Q: What does GGA-PBEsol give for In2Al2SbAs3 (Cm) (remark: doubtful: the gap is so narrow that the bands may be inverted)?
A: The effective mass of electrons is 0.04 mₑ.